{"formula": "Ru3ZnSiGe", "sg": "I4/mmm", "xc": "HSE06", "electronic DOS in a window of about ±0.4 eV centered on the Fermi energy [states/eV per atom]": 0.385, "largest normal-mode wavenumber at the simulation cell's Brillouin-zone center [1/cm]": 355.8}
{"formula": "Ti10CdIn", "sg": "C2/m", "case": "-2% uniaxial strain along [100]", "xc": "HSE12", "electronic DOS in a window of about ±0.4 eV centered on the Fermi energy [states/eV per atom]": 0.625}
{"formula": "Sc6CoNi3Zn2", "sg": "I4mm", "xc": "PBEsol", "electronic DOS in a window of about ±0.4 eV centered on the Fermi energy [states/eV per atom]": 0.695}
{"formula": "Hf3SnSe6Te2", "sg": "P2/m", "xc": "mBEEF", "electronic DOS in a window of about ±0.4 eV centered on the Fermi energy [states/eV per atom]": 0.148}
{"formula": "CaAg3Ga2", "sg": "Cmmm", "xc": "LDA", "electronic DOS in a window of about ±0.4 eV centered on the Fermi energy [states/eV per atom]": 0.346}
{"formula": "SnMoO4", "sg": "I41md", "xc": "r2SCAN", "remark": "not the ground state", "electronic DOS in a window of about ±0.4 eV centered on the Fermi energy [states/eV per atom]": 0.158, "spin polarization around the Fermi energy [%]": 99.41, "maximum spin magnetic moment on a single atom [μ_B]": 1.317}
{"formula": "ordered PtSi1.25Ge0.75", "sg": "P-43m", "xc": "PBEsol", "electronic DOS in a window of about ±0.4 eV centered on the Fermi energy [states/eV per atom]": 0.346, "largest normal-mode wavenumber at the simulation cell's Brillouin-zone center [1/cm]": 358.9, "mixing enthalpy with respect to Fm-3m PtSi2 and Fm-3m PtGe2 [meV/atom]": 22.67}
{"formula": "Mo3Mn3Ir3Si2Ge", "sg": "Imm2", "xc": "r2SCAN", "remark": "doubtful", "electronic DOS in a window of about ±0.4 eV centered on the Fermi energy [states/eV per atom]": 0.313, "spin polarization around the Fermi energy [%]": 57.69, "largest normal-mode wavenumber at the simulation cell's Brillouin-zone center [1/cm]": 305.9, "maximum spin magnetic moment on a single atom [μ_B]": 3.155, "mixing enthalpy with respect to F-43m MoMnIrSi and F-43m MoMnIrGe [meV/atom]": 0.877}
{"formula": "Au3In", "sg": "Pm-3m", "xc": "HSE06", "electronic DOS in a window of about ±0.4 eV centered on the Fermi energy [states/eV per atom]": 0.263, "largest normal-mode wavenumber at the simulation cell's Brillouin-zone center [1/cm]": 140.2}
{"formula": "Cu3PtCd8", "sg": "Pm-3m", "xc": "HSE06", "electronic DOS in a window of about ±0.4 eV centered on the Fermi energy [states/eV per atom]": 0.358, "largest normal-mode wavenumber at the simulation cell's Brillouin-zone center [1/cm]": 159.7, "mixing enthalpy with respect to Fm-3m PtCd2 and Fm-3m CuCd2 [meV/atom]": 7.266}
{"formula": "indium(III) antimonide-IV", "sg": "Cmcm", "case": "+2.4% uniaxial strain along [100]", "xc": "HSE12s", "electronic DOS in a window of about ±0.4 eV centered on the Fermi energy [states/eV per atom]": 0.329, "strain energy per atom [meV/atom]": 5.463, "stress along the uniaxial loading direction (positive for tension) [GPa]": 2.472}
{"formula": "Ba2Zn3", "sg": "C2/m", "xc": "optB86b-vdW", "electronic DOS in a window of about ±0.4 eV centered on the Fermi energy [states/eV per atom]": 0.695}
{"formula": "Zr2Nb2SnGe", "sg": "Cmcm", "xc": "PBEsol", "electronic DOS in a window of about ±0.4 eV centered on the Fermi energy [states/eV per atom]": 0.572, "arithmetic mean of the Voigt and Reuss shear moduli [GPa]": 54.80, "aggregate Young's modulus Y (VRH) [GPa]": 145.9, "largest normal-mode wavenumber at the simulation cell's Brillouin-zone center [1/cm]": 272.4, "Voigt-Reuss-Hill Poisson ratio ν_VRH": 0.331, "aggregate compressional wave velocity V_P [km s⁻¹]": 5.221}
{"formula": "Y2MnRe3Al4C2", "sg": "Fmmm", "case": "on the lattice of Y2MnFe3Al4C2", "xc": "AM05", "electronic DOS in a window of about ±0.4 eV centered on the Fermi energy [states/eV per atom]": 0.528, "spin polarization around the Fermi energy [%]": -2.39, "maximum spin magnetic moment on a single atom [μ_B]": 0.930}
{"formula": "Sc8In", "sg": "I4/mmm", "xc": "LDA", "electronic DOS in a window of about ±0.4 eV centered on the Fermi energy [states/eV per atom]": 1.736}
{"formula": "Y5Pb2O12", "sg": "C2/m", "case": "on the lattice of Y5Ge2O12", "xc": "r2SCAN", "electronic DOS in a window of about ±0.4 eV centered on the Fermi energy [states/eV per atom]": 0.689}
{"formula": "Cr8Al3C", "sg": "P422", "xc": "BEEF-vdW", "electronic DOS in a window of about ±0.4 eV centered on the Fermi energy [states/eV per atom]": 0.989}
{"formula": "LaLuAg2O2", "sg": "Imma", "xc": "optB88-vdW", "electronic DOS in a window of about ±0.4 eV centered on the Fermi energy [states/eV per atom]": 0.241}
{"formula": "W3Ta", "sg": "R-3m", "case": "on the lattice of W3Fe", "xc": "SOGGA", "electronic DOS in a window of about ±0.4 eV centered on the Fermi energy [states/eV per atom]": 0.356}
{"formula": "Zr4V3CrGe4", "sg": "C2/m", "xc": "HISS", "electronic DOS in a window of about ±0.4 eV centered on the Fermi energy [states/eV per atom]": 0.298}
{"formula": "NbMoNi4Si6", "sg": "Pm", "xc": "MS-B86bl", "electronic DOS in a window of about ±0.4 eV centered on the Fermi energy [states/eV per atom]": 0.378}
{"formula": "Co4NiPtGa6", "sg": "I4/mmm", "xc": "AM05", "electronic DOS in a window of about ±0.4 eV centered on the Fermi energy [states/eV per atom]": 0.444}
{"formula": "In4Pd4BiSb3", "sg": "P-43m", "xc": "r²SCAN-L", "electronic DOS in a window of about ±0.4 eV centered on the Fermi energy [states/eV per atom]": 0.422}
{"formula": "Pt3Ag2", "sg": "C2/m", "xc": "HSE06", "electronic DOS in a window of about ±0.4 eV centered on the Fermi energy [states/eV per atom]": 0.520}
{"formula": "PrMn2Si2", "sg": "I4/mmm", "xc": "MS1", "electronic DOS in a window of about ±0.4 eV centered on the Fermi energy [states/eV per atom]": 0.797, "spin polarization around the Fermi energy [%]": 5.35, "maximum spin magnetic moment on a single atom [μ_B]": 2.060}
{"formula": "SrCa3Ag6In2", "sg": "R3m", "xc": "HSE06", "electronic DOS in a window of about ±0.4 eV centered on the Fermi energy [states/eV per atom]": 0.419}
{"formula": "Ca8AgPd3", "sg": "P422", "xc": "r2SCAN", "electronic DOS in a window of about ±0.4 eV centered on the Fermi energy [states/eV per atom]": 0.590}
{"formula": "WCrO4", "sg": "Immm", "xc": "AM05", "remark": "doubtful: the cell's symmetry or starting geometry may have kept it from a lower structure", "electronic DOS in a window of about ±0.4 eV centered on the Fermi energy [states/eV per atom]": 0.265}
{"formula": "Ga2Al4N3As3", "sg": "P3m1", "xc": "r²SCAN+rVV10+SOC", "electronic DOS in a window of about ±0.4 eV centered on the Fermi energy [states/eV per atom]": 0.062}
{"formula": "LaCoPt2Al2", "sg": "Cccm", "xc": "r2SCAN", "remark": "doubtful", "electronic DOS in a window of about ±0.4 eV centered on the Fermi energy [states/eV per atom]": 0.436}
{"formula": "Ti5S2Se6Te2", "sg": "P3m1", "xc": "r²SCAN+rVV10", "electronic DOS in a window of about ±0.4 eV centered on the Fermi energy [states/eV per atom]": 0.371, "arithmetic mean of the Voigt and Reuss shear moduli [GPa]": 23.48, "aggregate Young's modulus Y (VRH) [GPa]": 57.76, "elastic stiffness constant C11 [GPa]": 113.9, "elastic stiffness constant C12 [GPa]": 27.25, "elastic stiffness constant C13 [GPa]": 11.93}
{"formula": "La4Pt4SbAs3", "sg": "Imm2", "xc": "r2SCAN", "electronic DOS in a window of about ±0.4 eV centered on the Fermi energy [states/eV per atom]": 0.341}